trigonal WTaN (space group P3m1), (11$\bar{2}$0) slab, 4.6 Å thin film | GGA-PBEsol | γ$_{surf}$ 2.7 J/m2
IrO3 (space group R-3c), (11-20) surface, 9.6 Å film | r2SCAN+D3(BJ)-ATM | γ$_{surf}$ 1.1 J/m2
tetragonal CoSc$_4$ (space group I4/m), (1 0 1) slab, 8.9 Å thin film | GGA-PBEsol | γ$_{surf}$ 1.6 J/m2
triclinic KGeTe$_3$ (space group P$\bar{1}$), (0 0 1) slab, 13.0 Å thin film | N12 (remark: doubtful: it includes the strain energy of another functional's geometry) | γ$_{surf}$ 0.2 J/m2
monoclinic Pd$_3$AsSe (space group C2/m), (0 0 1) slab, 12.8 Å thin film | HSE03 (remark: doubtful: it includes the strain energy of another functional's geometry) | γ$_{surf}$ 0.4 J/m2
Sr2Ag2In (space group C2/c), (100) surface, 10.3 Å film | PET-OMat-S (machine-learned potential) | γ$_{surf}$ 0.5 J/m2
monoclinic MoZr$_2$HfC$_4$ (space group C2/m), (0 1 0) slab, 8.1 Å thin film | GGA-PBEsol | γ$_{surf}$ 3.2 J/m2
tetragonal PdLiH (space group P4/mmm), (1 1 0) slab, 21.4 Å thin film | r²SCAN | γ$_{surf}$ 1.0 J/m2
trigonal Cu$_5$Ni (space group P$\bar{3}$m1), (10$\bar{1}$0) slab, 6.5 Å thin film | HSE (remark: doubtful: it includes the strain energy of another functional's geometry) | γ$_{surf}$ 1.5 J/m2
tetragonal Ni$_5$Pt (space group P4/mmm), (1 1 0) slab, 10.9 Å thin film | r²SCAN | γ$_{surf}$ 2.2 J/m2
monoclinic manganese gallium oxide (MnGa$_2$O$_4$) (space group C2/m), (0 1 0) slab, 4.5 Å thin film | r2SCAN+rVV10 (remark: not the ground state; doubtful: it includes the strain energy of another functional's geometry) | γ$_{surf}$ 1.6 J/m2
hexagonal BiIrY (space group P$\bar{6}$2m), (10$\bar{1}$0) slab, 19.7 Å thin film | GGA-PBEsol | γ$_{surf}$ 1.1 J/m2
monoclinic TeSe$_5$ (space group C2), (1 0 0) slab, 15.8 Å thin film | r²SCAN (remark: doubtful: it includes the strain energy of another functional's geometry) | γ$_{surf}$ 0.2 J/m2
Tl5F3Br2 (space group C2/m), (010) surface, 8.6 Å film | LDA (remark: doubtful: it includes the strain energy of another functional's geometry) | γ$_{surf}$ 0.2 J/m2
AlSb (space group P42/mnm), (100) surface, 18.7 Å film | HISS+SOC (remark: doubtful: it includes the strain energy of another functional's geometry) | γ$_{surf}$ 0.6 J/m2
orthorhombic ScLaC (space group Pmmn), (0 1 0) slab, 18.3 Å thin film | r2SCAN+SOC (remark: doubtful: it includes the strain energy of another functional's geometry) | γ$_{surf}$ 0.9 J/m2
BaNCOI (space group Pnma), (001) surface, 11.8 Å film | TM (remark: doubtful: it includes the strain energy of another functional's geometry) | γ$_{surf}$ 0.4 J/m2
Ta4CN3 (space group P-6m2), (11-20) surface, 5.9 Å film | r2SCAN+SOC | γ$_{surf}$ 3.2 J/m2
tetragonal SnAg$_2$ (space group I4/mmm), (1 0 0) slab, 5.5 Å thin film | r2SCAN+SOC (remark: doubtful: it includes the strain energy of another functional's geometry) | γ$_{surf}$ 0.7 J/m2
ZrCd3 (space group Pm-3m), (111) surface, 10.0 Å film | r²SCAN | γ$_{surf}$ 1.1 J/m2
tetragonal InFrO$_2$ (space group I$\bar{4}$2d), (1 1 0) slab, 11.2 Å thin film | HSE | γ$_{surf}$ 0.7 J/m2
monoclinic LaSeO$_3$F (space group P2$_1$/m), (0 0 1) slab, 20.1 Å thin film | r2SCAN+D3(BJ)-ATM | γ$_{surf}$ 0.7 J/m2
Sr6RhSb2 (space group P-62m), (10-10) surface, 22.5 Å film | HSE (remark: doubtful: it includes the strain energy of another functional's geometry) | γ$_{surf}$ 0.4 J/m2
YZnNiGe2 (space group I-4m2), (100) surface, 6.0 Å film | r2SCAN+rVV10 | γ$_{surf}$ 1.6 J/m2
BaSiF6 (space group Fm-3m), (110) surface, 6.0 Å film | GGA-PBEsol | γ$_{surf}$ 0.4 J/m2
tetragonal ScSbSe (space group P4/nmm), (1 1 0) slab, 5.4 Å thin film | PET-OMat-S (machine-learned potential) | γ$_{surf}$ 0.4 J/m2
tetragonal PdMgSrSi$_2$ (space group I$\bar{4}$m2), (1 0 0) slab, 6.3 Å thin film | r2SCAN+rVV10 | γ$_{surf}$ 1.3 J/m2
trigonal VAgK$_2$Cl$_6$ (space group P$\bar{3}$m1), (10$\bar{1}$0) slab, 5.9 Å thin film | SevenNet-0 (machine-learned potential) | γ$_{surf}$ 0.1 J/m2
orthorhombic RhMoP (space group Pnma), (0 1 0) slab, 3.9 Å thin film | HSE (remark: doubtful: it includes the strain energy of another functional's geometry) | γ$_{surf}$ 2.4 J/m2
rhombohedral AlCuF$_6$ (space group R$\bar{3}$), (11$\bar{2}$0) slab, 4.8 Å thin film | SOGGA (remark: doubtful: it includes the strain energy of another functional's geometry) | γ$_{surf}$ 0.6 J/m2
monoclinic Al$_3$Ag$_4$ (space group C2/m), (1 0 0) slab, 11.0 Å thin film | GGA-PBEsol | γ$_{surf}$ 1.2 J/m2
tetragonal WTa$_4$C$_5$ (space group I4/mmm), (1 1 0) slab, 8.8 Å thin film | GGA-PBEsol | γ$_{surf}$ 1.7 J/m2